Computed values

Q: What does r²SCAN ΔSCF give for a Zn atom (neighbours O at 1.90, 1.96, 1.98 and 2.05 Å; nearest metal Zn at 3.07 Å; 2.46 Å from the defect) at interstitial H (charge +1; as a hydroxyl; nearest metals Zn at 2.5 Å, Zn at 2.5 Å, In at 2.8 Å, Zn at 3.4 Å and In at 3.5 Å) in amorphous InGaZnO4 with a low mass density of 5.53 g cm⁻³ (remark: not checked against measurements; a learned potential made the glass; without the cell's charged background, about 0.2 eV higher per unit of positive charge)?
A: The Zn 2p chemical shift in binding energy, referenced to the average of all Zn sites in the defect-free film is 0.04 eV.